Calculated properties

According to TASK on r²SCAN geometries, In2O3 (Ia-3) with Sc on 1.56% of the In sites (4.8×10²⁰ cm⁻³) (periodic array of neutral dopants, site beside 6 O, at the undoped r2SCAN lattice, site symmetry 2, no spin-orbit coupling) (remark: not checked against measurements; another form is close in energy, and other methods may prefer it) has a number of free carriers each dopant contributes to the host bands of 0.00.